In<sub>3</sub>GaAs<sub>4</sub> (#215) by PET-OMAD-S (machine-learned potential) → average volume per atom 26.8 A^3/atom
Zr<sub>6</sub>NiZn (#200) by PET-MAD-S 1.6 (machine-learned potential) → average volume per atom 20.2 A^3/atom
NbW<sub>2</sub>Ta (#10), biaxially strained by -2.4% in the (001) plane by r2SCAN meta-GGA → calculated energy band gap 0.00 eV
LiRhAl<sub>2</sub> (#225), biaxially strained by +2% in the (001) plane by DFT (PBE) → lowest zone-center optical phonon frequency (negative if imaginary) 190.0 cm⁻¹